First-principles data

According to vdW-DF-cx, monoclinic CsHI2Cl2 (Cm, no. 8) has a ρ_calc of 3.77 g/cc.

As measured, K2SiF6 (cubic, Fm-3m) has a density of 2.66 g/cm³. At the DFT (r2SCAN) level, hexagonal K2SiF6 shows a ρ_calc of 2.95 g/cc, an energy relative to competing phases of -73 meV/atom and a cohesive energy of the solid of 4.71 eV/atom.

According to r²SCAN+rVV10, trigonal Hg3ZrTe2Br6 (P-3m1, no. 164) has a ρ_calc of 5.91 g/cc, an energy relative to competing phases of 10 meV/atom and a cohesive energy of the solid of 2.75 eV/atom.

According to r²SCAN+rVV10, Nd5Sb3 (P63/mcm) has a ρ_calc of 7.44 g/cc, an energy relative to competing phases of -20 meV/atom and a density of states at the Fermi energy of 0.84 per eV per atom.